Crystal	Case	Functional	Remark	m*_h,opt [mₑ]	Unscreened free-carrier plasma energy [eV]
As-site-doped BAs (F-43m) with 5.7×10²⁰ Si atoms per cm³ (1.56% of that sublattice)	periodic charge-neutral doping, pristine r2SCAN lattice constants, SOC not included	TASK on r2SCAN geometries	the same calculation in HSE06 missed its lab check	0.297	1.63